Calculated properties

At the RPBE ΔSCF on r2SCAN+rVV10 geometries level, a surface Ru atom (bonded to 9 Ru, and to I of the adsorbate; 1.2 Å below the adsorbate-free surface's top heavy atom; one of 5 alike) beside reacted TiI4 (split into ITi (on O and Ru) and 3 × I (on Ru)) on Ru(0001) surface with a 1/4 ML p(2×2) oxygen adlayer in hcp hollow sites (0.99 nm⁻² coverage) (remark: its lab check passed, but had no case like this; other products may be lower) shows a core-level Ru 3d5/2 binding energy (from the Fermi level, calibrated to one measured line) of 279.70 eV and a core-level Ru 3d5/2 binding-energy shift (relative to the substrate's own line) of -0.30 eV.